[r2SCAN] Ni4Cu2Ag (Amm2): density of states within about 0.4 eV of the Fermi level = 0.849 states/eV per atom, spin polarisation near the Fermi level = -65.19 %, largest spin moment on one atom = 0.720 μB, energy of mixing from Ni4Cu3 and Ni4Ag3 in the I4/mmm structure = 35.12 meV/atom
[r2SCAN+SOC] Al6Ni4CoIr (Fmm2): density of states within about 0.4 eV of the Fermi level = 0.472 states/eV per atom
[HSE06] Zn4CdMgS6 (R3): computed widest gap near the Fermi level = 3.213 eV, computed gap between filled and empty levels = 3.213 eV
[CAM-B3LYP] VMo3Te8 (P-6m2), Sb dopant on a Te site (site 3 of 4), 1 in every 24 substituted: computed gap between filled and empty levels = 0.000 eV, net spin moment of the cell = 2 μB, largest spin moment on one atom = 0.903 μB
[LDA] Rh4NiIn5 (P4/mmm), (101) surface, 9.2 Å film (remark: doubtful: it includes the strain energy of another functional's geometry): surface energy = 2.0 J/m²
[PBEsol] AlZnMg3 (110) (C2/m), 16.7 Å thick: density of states within about 0.2 eV of the Fermi level = 0.408 states/eV per atom
[PBEsol] RuBi2CaO6 (R3), Cd dopant on a Bi site (site 1 of 2), 1 in every 6 substituted: density of states within about 0.4 eV of the Fermi level = 0.332 states/eV per atom, spin polarisation near the Fermi level = -61.64 %, net spin moment of the cell = 7 μB, largest spin moment on one atom = 1.370 μB
[optB88-vdW] Sc2BaS3 (P-3m1): density of states within about 0.4 eV of the Fermi level = 0.479 states/eV per atom
[r2SCAN] Ga2Au3Ba (P6/mmm): density of states within about 0.4 eV of the Fermi level = 0.422 states/eV per atom
[rMS-RPBEl] BiMg5 (P-62m) (remark: doubtful: it includes the strain energy of another functional's geometry): formation energy = 0.0 eV per atom
[WC] In2ZrSc9 (P4/mmm): density of states within about 0.4 eV of the Fermi level = 1.385 states/eV per atom
[optB88-vdW] Sc4Ge2N (I4/mmm): density of states within about 0.4 eV of the Fermi level = 0.666 states/eV per atom
[HSE06] In5TaTi6 (010) (Cmmm), 19.7 Å thick: density of states within about 0.2 eV of the Fermi level = 0.749 states/eV per atom
[optPBE-vdW] PtFe2CrZr8 (C222) (remark: doubtful): largest spin moment on one atom = 0.427 μB
[HSE06] WTa5C6 (C2/m), N dopant on a C site (next to 4 Ta and 2 W), 1 in every 18 substituted: density of states within about 0.4 eV of the Fermi level = 0.273 states/eV per atom
[PBEsol] Pt3Nb2 (Fmmm): density of states within about 0.4 eV of the Fermi level = 0.605 states/eV per atom